Simulation summary

compound  symmetry  functional  remark  highest optical phonon frequency at Γ [cm^-1]
W₂Mo₂S₃Te₅  Pm  PET-MAD-S 1.6+D3(BJ) (machine-learned potential)  without LO-TO splitting  376